Simulation summary

LAK on r2SCAN geometries run on InGaZnO4 in a low-density amorphous state at 4.75 g/cm³, O atom (bonded to 2 Ga and 1 Zn; 2.82 Å from the defect) (the lower in coupling of 2 such) at an O vacancy (charge 0; the missing O was bonded to 1 In, 1 Ga and 1 Zn; nearest metals Ga at 1.5 Å, In at 1.9 Å, Zn at 2.2 Å, Ga at 3.3 Å and Ga at 3.4 Å) (remark: such values missed their lab check; a learned potential made the glass) finished: ¹⁷O NMR quadrupolar coupling parameter C_Q = -3.92 MHz